{"formula": "TiSi₅O₁₂", "sg": "C2", "xc": "r²SCAN", "V/N [Å³/atom]": 13}